orthorhombic PdGe(111) surface
functional: r²SCAN
workfunction: 4.66 eV

Sc<sub>4</sub>SiS<sub>2</sub>(023) surface in No. 63
functional: r²SCAN
workfunction: 3.14 eV

ReCaSr<sub>2</sub>O<sub>6</sub>(111) surface in No. 14
functional: r²SCAN
workfunction: 3.30 eV

tetragonal PaRhAl5 in No. 123, (103)-oriented surface
functional: r²SCAN
workfunction: 4.20 eV

IrTa<sub>8</sub>(411) surface in No. 139
functional: r2SCAN+rVV10
workfunction: 4.43 eV

In<sub>5</sub>AgLa(111) surface in No. 123
functional: PBEsol
workfunction: 3.85 eV

GaCu<sub>3</sub>Te<sub>4</sub>(010) surface in No. 31
functional: r2SCAN+rVV10
workfunction: 5.48 eV

Zr<sub>2</sub>N(11-21) surface in No. 162
functional: r²SCAN
workfunction: 3.67 eV

Ru<sub>2</sub>Ta(102) surface in No. 139
functional: r2SCAN+rVV10
workfunction: 4.71 eV

IrRhCa<sub>2</sub>O<sub>6</sub>(10-1) surface in No. 12
functional: r²SCAN
workfunction: 5.27 eV

Ho5Tl2Sb2 in Cmce, (001) surface
functional: r²SCAN
workfunction: 2.99 eV

Sn<sub>5</sub>Ba<sub>3</sub>(110) surface in No. 63
functional: r²SCAN
workfunction: 2.93 eV

EuGe2-type SrGe<sub>2</sub>(02-21) surface
functional: r²SCAN
workfunction: 3.57 eV

Ga<sub>5</sub>Cu<sub>2</sub>La(103) surface in No. 71
functional: r²SCAN
workfunction: 4.01 eV

AcGe<sub>2</sub>(105) surface in No. 141
functional: r²SCAN
workfunction: 3.47 eV

VFe3Si2 in C2/m, (010) surface
functional: r²SCAN
workfunction: 4.65 eV